First-principles data

SevenNet-0+D3(BJ) (machine-learned potential) predicts that In2AlGaO6 [Cm, monoclinic] has a formation energy of -2.02 eV/atom.
vdW-DF3-opt2 predicts that CsTlZrF6 [P312, trigonal] has a formation energy of -3.29 eV/atom.